DFT results

According to HSE06, La<sub>2</sub>ScTiS<sub>6</sub> (No. 14) has an ε<sub>inf</sub> of 7.15, a n of 2.67, an optical anisotropy Δn of 0.076, an electronic zero-frequency reflectivity R(0) of 0.208 and an electronic polarizability of 35.6 Å³ per formula unit. According to HSE06, rutile-type VF<sub>2</sub> has an ε<sub>inf</sub> of 2.42, a n of 1.55, an optical anisotropy Δn of 0.023, an electronic zero-frequency reflectivity R(0) of 0.047 and an electronic polarizability of 2.87 Å³ per formula unit. At the r2SCAN level, BaZr(BO<sub>3</sub>)<sub>2</sub> (No. 167) shows an ε<sub>inf</sub> of 3.27, an ε<sub>0</sub> − ε<sub>∞</sub> of 9.23, a n of 1.81, an optical anisotropy Δn of 0.142, an electronic zero-frequency reflectivity R(0) of 0.083 and an electronic polarizability of 13.5 Å³ per formula unit. At the r2SCAN level, Ca<sub>2</sub>P<sub>2</sub>O<sub>7</sub>·2H<sub>2</sub>O (No. 2) shows an ε<sub>inf</sub> of 2.50, an ε<sub>0</sub> − ε<sub>∞</sub> of 3.77, a n of 1.58, an optical anisotropy Δn of 0.027, an electronic zero-frequency reflectivity R(0) of 0.050 and an electronic polarizability of 14.8 Å³ per formula unit. According to r2SCAN, ScGaTeO<sub>6</sub> (No. 163) has an ε<sub>inf</sub> of 4.00, an ε<sub>0</sub> − ε<sub>∞</sub> of 10.4, a n of 2.00, an optical anisotropy Δn of 0.069, an electronic zero-frequency reflectivity R(0) of 0.111 and an electronic polarizability of 12.0 Å³ per formula unit. According to HSE06, Nd(HF)(BF<sub>4</sub>)<sub>2</sub>F (No. 11) has an ε<sub>inf</sub> of 1.95, a n of 1.39, an optical anisotropy Δn of 0.007, an electronic zero-frequency reflectivity R(0) of 0.027 and an electronic polarizability of 9.64 Å³ per formula unit. According to HSE06, BaLaAgTe<sub>2</sub>Se (No. 63) has an ε<sub>inf</sub> of 7.14, a n of 2.67, an optical anisotropy Δn of 0.075, an electronic zero-frequency reflectivity R(0) of 0.207 and an electronic polarizability of 30.7 Å³ per formula unit. According to r2SCAN, BaTa<sub>2</sub>N<sub>4</sub> (No. 9) has an ε<sub>inf</sub> of 5.19, an ε<sub>0</sub> − ε<sub>∞</sub> of 6.63, a n of 2.28, an optical anisotropy Δn of 0.148, an electronic zero-frequency reflectivity R(0) of 0.152 and an electronic polarizability of 18.9 Å³ per formula unit.